[r²SCAN] a-In–Ga–Zn–O with cation ratio In:Ga:Zn = 2:1:2, O atom (bonded to 2 In and 1 Ga; 2.76 Å from the defect) at an O vacancy with one H 2.9 Å away (charge -1; as H on metal; the missing O was bonded to 2 Ga and 1 Zn; the metals nearest to the vacant site are In at 2.1 Å, In at 2.1 Å, Zn at 2.2 Å, Zn at 3.3 Å and Ga at 3.4 Å) (remark: such values missed their lab check; a learned potential made the glass; it may ionize in a larger cell; metals trap two of the electrons, and in HSE06 such forms are almost never as stable as charge +1; includes a lasting rearrangement of the glass): C_Q (e²qQ/h) of ¹⁷O = 5.89 MHz, asymmetry parameter of the nuclear quadrupole interaction = 0.32